Simulation summary

Q: What does r²SCAN with HSE06 band edges give for a vacancy on the aluminum sublattice in AlGeO3 in P-31m, trigonal?
A: The number of singly occupied orbitals in the -2 charge state is 1 and the number of singly occupied orbitals in the -3 charge state is 0.00.

Task: estimate the r²SCAN+rVV10 with HSE06 band edges result for antisite magnesium on the aluminum sublattice in magnesium thioaluminate in R-3m, rhombohedral (remark: further charges may be stable).
Answer: zero-phonon line energy E_ZPL for capture of an electron by the defect with charge 0 2.20 eV, lattice relaxation energy for electron capture by the 0 charge state 0.54 eV, mean phonon energy E_ph for capture of an electron by the 0 charge state 39 meV, lower bound on the Huang–Rhys factor S for electron capture in charge state 0 13.7, classical energy barrier to non-radiative electron capture by the defect in charge state 0 1.28 eV and luminescence peak if a centre of charge 0 captures an electron radiatively 1.66 eV